First-principles data

rev-vdW-DF2//r²SCAN+rVV10 predicts that the etch step *AlF3 + HCl(g) → *AlF3-Cl + H (on 1 O) (HCl splitting its H-Cl bond) on fluorinated α-Al2O3(1-102), with 8.2 terminal F and 8.2 bridging F per nm² (1.22 nm² cell) (remark: not checked against measurements; a higher saddle may lie on the way; a lower path may exist; a surface atom is also pulled from its site; other bonds change too; the product isn't quite the equation's; the saddle covers only a later part of the step; the saddle covers only part of the step; the surface is metastable, as it has a lower form) has a backward barrier of 2.97 eV. HSE06 gives a threefold-coordinated Si atom (O_3≡Si•) near the interface of SiO2 on Si(001) (model 2) (2.6 Å into the amorphous SiO2 from interface 1, total charge 0, reaction: Si-H + H2O → Si-OH + H2) (remark: one path at one site in one model; the products have a lower arrangement; not checked against measurements) a backward barrier of 2.55 eV and a reaction energy of -0.67 eV. r²SCAN+rVV10 predicts that the reaction SiMe3(NMe2) → SiMe3* + NMe2* (dissociative adsorption) on clean ZnO(10-10) (wurtzite) (cell cross-section 1.34 nm² parallel to the surface) (remark: this method missed its lab check on barriers; a structure isn't fully relaxed; charge probably enters the slab's conduction band, so it's sensitive to the k-mesh and method) has a reverse activation barrier Ea(rev) of 0.45 eV. r²SCAN predicts that a single oxygen vacancy near the interface between (100)-oriented orthorhombic Hf0.5Zr0.5O2 and the amorphous SiO2 beneath it (0.3 Å into the orthorhombic Hf0.5Zr0.5O2 from interface 1, total charge +2, reaction: H in the O vacancy + H on a nearby anion → the vacancy + H2) (remark: one path at one site in one model; an end point may not be fully relaxed; more than one step, with one saddle converged; the path dips below its end; not checked against measurements) has a backward barrier of 0.67 eV. r²SCAN gives Si_3≡Si• near SiO2 on Si0.75Ge0.25(001) strained to the Si lattice (0.8 Å into the Si0.75Ge0.25 from interface 2, total charge 0, reaction: Si-H → bare Si + H in a nearby bond) (remark: one path at one site in one model; the products have a lower arrangement; the same calculation in HSE06 missed its lab check) a backward barrier of 0.50 eV and a reaction energy of 1.84 eV. HSE06-D3(BJ)//r²SCAN+rVV10 predicts that the reaction SnH4(g) + H* → SnH3* + H2(g) (exchange with a surface group; the two bonds swap partners) at a surface Ge atom on hydrogen-covered germanium (111) surface (cell cross-section 1.25 nm² parallel to the surface) (remark: not checked against measurements; other bonds change too; the product isn't quite the equation's) has a reverse barrier from the adsorbed products of 1.28 eV. RPBE//r²SCAN+rVV10 predicts that the etch step (*NH)3SiF + HCl(g) → (*NH)2SiClF + *NH2 (HCl breaking the Si-N back bond; NH in place of three of the site's O neighbours) on hydroxylated (101) surface of α-cristobalite SiO2 with 4.9 single silanol groups nm⁻² (simulation cell with a 1.63 nm² cross-section parallel to the surface) (remark: r2SCAN+rVV10 missed its lab check on barriers; a higher saddle may lie on the way; the saddle covers only a later part of the step; the saddle covers only part of the step) has a backward barrier from an intermediate of 0.24 eV. RPBE//r²SCAN+rVV10 predicts that the etch step *Zn + *OH + HF(g) → *Zn-F + H2O(g) (HF turning OH into H2O, with its F going to Zn; once the site has reacted with 1 HF) on bare amorphous InGaZnO4 (1.16 nm² cell) (remark: not checked against measurements; a barrierless path may exist; one patch of a glass that a learned potential made; other bonds change too; the saddle may be that of another motion) has a reverse barrier from the adsorbed products of 1.01 eV and a highest overall barrier between any state and a later state, with the desorption step counted of 0.77 eV.